At the DFT (PBEsol) level, the (100) surface plane of Mg-Rh-Ni compound MgRh$_{2}$Ni (I-4m2) (7.5 Å film) shows a density of states within about 0.2 eV of the Fermi energy of 1.250 states/eV per atom. At the HSE06 hybrid DFT level, a (001) thin film of Ni-Au compound NiAu (about 14 Å thick, with Ag for the outermost Au) shows a density of states within about 0.2 eV of the Fermi energy of 0.231 states/eV per atom, a spin polarisation in the vicinity of the Fermi level of 2.59 % and a largest local magnetic moment (spin contribution) of 0.848 μ_B. According to DFT (PBEsol), Sc$_{2}$ZrN$_{2}$ (scandium zirconium nitride) (R-3m) has a density of states within about 0.2 eV of the Fermi energy of 0.448 states/eV per atom, a Voigt–Reuss–Hill shear modulus of 48.04 GPa, a Hill-averaged Young's modulus of 129.2 GPa, an elastic constant C$_{11}$ of 321.8 GPa, an elastic constant C$_{12}$ of 77.45 GPa and an elastic constant C$_{13}$ of 53.08 GPa. According to DFT (PBEsol), the (100) surface plane of SmScGe (samarium scandium germanide) (I4/mmm) (8.6 Å film) has a density of states within about 0.2 eV of the Fermi energy of 3.677 states/eV per atom, a spin polarisation in the vicinity of the Fermi level of 89.92 % and a largest local magnetic moment (spin contribution) of 5.728 μ_B. At the HSE06 hybrid DFT level, the (100) surface plane of LaCuCoP$_{2}$ (lanthanum copper cobalt phosphide) (I-4m2) (5.9 Å film) shows a density of states within about 0.2 eV of the Fermi energy of 0.265 states/eV per atom, a spin polarisation in the vicinity of the Fermi level of 10.43 % and a largest local magnetic moment (spin contribution) of 1.741 μ_B. At the HSE06 hybrid DFT level, the (110) surface plane of Co-Pt-Ni compound CoPt$_{4}$Ni (P4/mmm) (5.7 Å film) shows a density of states within about 0.2 eV of the Fermi energy of 0.482 states/eV per atom, a spin polarisation in the vicinity of the Fermi level of -28.76 % and a largest local magnetic moment (spin contribution) of 2.564 μ_B. According to r2SCAN meta-GGA, the (001) surface plane of Ta$_{4}$NbC$_{5}$ (tantalum niobium carbide) (I4/m) (6.7 Å film) has a density of states within about 0.2 eV of the Fermi energy of 0.313 states/eV per atom. At the HSE06 hybrid DFT level, the (100) surface plane of Ag-Cu compound Ag$_{7}$Cu (Cmmm) (15.5 Å film) shows a density of states within about 0.2 eV of the Fermi energy of 0.225 states/eV per atom. According to r2SCAN+SOC, the (010) surface plane of Sr-Zn-Sn compound SrZnSn$_{2}$ (P2$_{1}$/m) (11.3 Å film) has a density of states within about 0.2 eV of the Fermi energy of 0.391 states/eV per atom. At the BEEF-vdW level, the (110) surface plane of CeSi$_{2}$ (cerium silicide) (I4$_{1}$/amd) (7.1 Å film) (remark: doubtful: the average over energy may be far from the value at the Fermi level itself, and can even change the other way) shows a density of states within about 0.2 eV of the Fermi energy of 2.357 states/eV per atom. According to GAM, a nanosheet of Hf$_{2}$VSnSe$_{8}$ (hafnium vanadium tin selenide) (P2/m) (1 layer) (remark: not the ground state) has a density of states within about 0.2 eV of the Fermi energy of 0.435 states/eV per atom, a spin polarisation in the vicinity of the Fermi level of 72.86 % and a largest local magnetic moment (spin contribution) of 1.561 μ_B. According to DFT (PBEsol), the (10-10) surface plane of Fe-Co-Ni compound FeCo$_{8}$Ni$_{3}$ (P-31m) (3.7 Å film) has a density of states within about 0.2 eV of the Fermi energy of 1.421 states/eV per atom, a spin polarisation in the vicinity of the Fermi level of -71.17 % and a largest local magnetic moment (spin contribution) of 2.461 μ_B. According to DFT (PBEsol), the (001) surface plane of Pd-Au-Cu compound PdAuCu$_{3}$ (C2/c) (4.3 Å film) has a density of states within about 0.2 eV of the Fermi energy of 0.455 states/eV per atom. At the HISS level, Hf2PdCu2 (P4/mbm) shows a density of states within about 0.2 eV of the Fermi energy of 0.545 states/eV per atom. According to DFT (PBEsol), a (110) thin film of Zr-Rh-Cu-In compound ZrRhCuIn (about 9 Å thick, with Ag for the outermost Cu) has a density of states within about 0.2 eV of the Fermi energy of 0.750 states/eV per atom. According to PBEsol+D3(BJ), the (110) surface plane of Mg-Zn-In compound Mg$_{3}$Zn$_{2}$In (P4/mmm) (9.2 Å film) (remark: doubtful) has a density of states within about 0.2 eV of the Fermi energy of 0.479 states/eV per atom. According to mBEEF, the Hf-Co-Ag compound Hf$_{4}$CoAg (P4/mmm) has a density of states within about 0.2 eV of the Fermi energy of 0.565 states/eV per atom, a spin polarisation in the vicinity of the Fermi level of -0.65 % and a largest local magnetic moment (spin contribution) of 1.356 μ_B. At the r2SCAN meta-GGA level, the (100) surface plane of Nb-W-Mo compound Nb$_{3}$W$_{3}$Mo$_{2}$ (Immm) (9.0 Å film) shows a density of states within about 0.2 eV of the Fermi energy of 0.673 states/eV per atom. At the v2-sregTM level, the (110) surface of Mg3RhCu2 (P4/mmm) (8.9 Å film) (remark: doubtful) shows a density of states within about 0.2 eV of the Fermi energy of 0.632 states/eV per atom. At the DFT-LDA level, the Zr-Pd-Cu compound ZrPd$_{2}$Cu (Pmmn) shows a density of states within about 0.2 eV of the Fermi energy of 0.413 states/eV per atom. At the r2SCAN+rVV10 level, AuNiSb (gold nickel antimonide) (F-43m) shows a density of states within about 0.2 eV of the Fermi energy of 0.503 states/eV per atom and a mean carrier speed at the Fermi energy of 8.032 10⁵ m/s. According to vdW-DF2, the (001) surface of NiV2S4 (C2/m) (15.6 Å film) has a density of states within about 0.2 eV of the Fermi energy of 0.778 states/eV per atom. At the r2SCAN meta-GGA level, the (010) surface plane of Y-Rh-Pd compound Y$_{6}$Rh$_{5}$Pd (Cmmm) (21.5 Å film) shows a density of states within about 0.2 eV of the Fermi energy of 0.530 states/eV per atom. According to HSE06 hybrid DFT, a (100) thin film of Sc$_{2}$Te (scandium telluride) (about 8 Å thick, with Hf for the outermost Sc) has a density of states within about 0.2 eV of the Fermi energy of 0.733 states/eV per atom.